DFT results

Calculations on Mg diffusion along the Σ5(210)[001] STGB in fcc Cu with PBEsol (remark: the same calculation in r2SCAN missed its lab check) yield a relative stability of substitutional Mg (energy above the lowest-energy Mg state there) of 0.16 eV, an energy of the Mg_Cu–v_Cu pair above the most favourable Mg configuration there of 0.00 eV and a relative energy of the Mg interstitial or interstitialcy, referenced to the most stable Mg state there of 0.33 eV.